crystal  symmetry  method  result
NbRhPt2  P4/mmm  DFT-r2SCAN  Nb 4d contribution to N(E_F) in states per eV per Nb atom 0.52; Rh 4d contribution to N(E_F) in states per eV per Rh atom 0.31; Pt 5d contribution to N(E_F) in states per eV per Pt atom 0.20
IrPSe  P21/c  DFT-r2SCAN  energy offset between the first and second valence bands 0.33 eV
Tl4HgBr6  P4/mnc  r2SCAN+rVV10  incompressibility 22 GPa
Au3Sn3Sb  P21/m  DFT-r2SCAN  principal EFG component V_zz at the Sb site 14.1 ×10²¹ V/m²; asymmetry parameter η of the Sb EFG tensor 0.61; magnitude of e²qQ/h at the Sb site 185 MHz; maximum antimony nuclear quadrupole resonance (NQR) frequency 52.3 MHz
CaFe4As3  Pnma  DFT-r2SCAN  d ln μ/d ln V of the magnetic moment μ 0.64; B 73.1 GPa
CsV4Se8O24Cl  I4  r2SCAN+U  V–O nearest-neighbor distance 1.64 angstrom; Se–O nearest-neighbor distance 1.67 angstrom; Se–Cl nearest-neighbor distance 3.01 angstrom; Cs–Cl nearest-neighbor distance 3.54 angstrom
Sc6AsP2Se3  C2/m  DFT-r2SCAN  average Bader charge of Sc 1.66 e; average Bader charge of As -1.79 e; average Bader charge of P -1.94 e; average Bader charge of Se -1.43 e
MoPd12Au3  P4/mmm  DFT-r2SCAN  J_s 0.020 T; spin polarization P at the Fermi energy -21 %
Y2PtTe  R-3m  r2SCAN+rVV10  Y 4d contribution to N(E_F) in states per eV per Y atom 0.79; Pt 5d contribution to N(E_F) in states per eV per Pt atom 0.039; Te 5s contribution to N(E_F) in states per eV per Te atom 0.012; Te 5p contribution to N(E_F) in states per eV per Te atom 0.10
Zr6AgIn  Pm-3  DFT-r2SCAN  reflectance at a wavelength of 450 nm 61 %; reflectance at a wavelength of 550 nm 63 %; reflectance at a wavelength of 633 nm 72 %; reflectance at a wavelength of 650 nm 71 %
Sb4Te3Se3  Cm  r2SCAN+rVV10  electron effective mass along [010] 0.22 m₀; electron effective mass at 13° from the c axis 0.24 m₀; effective mass of electrons at an angle of 13° to the normal of the (100) plane 0.28 m₀
ZnSn2F6  C2/m  r2SCAN+rVV10 shifted to the HSE06 gap  direct absorption edge (α = 1 μm⁻¹) 4.95 eV; theoretical offset of the absorption onset above the band gap 0.37 eV; direct absorption edge (α = 10 μm⁻¹) 5.28 eV; direct optical absorption coefficient α at λ = 589 nm 0.00 per μm; η_max of an ideal 0.5 μm thick solar cell (direct transitions only) 0.0 %